r2SCAN+rVV10 predicts that rhombohedral graphite (C) (uniaxially strained by +1.5% along [112̄0]) has a strain energy of 6.261 meV atom⁻¹ and a uniaxial stress (+ tensile, − compressive) of 15.39 GPa.
r2SCAN+D3(BJ) gives Sr₂TiRuO₆ [P4/mmm, #123] (33% unlike-species pairs, P4/mmm ordering) a mean density of states in a window of roughly ±0.4 eV centred on E_F of 0.336 states/eV per atom.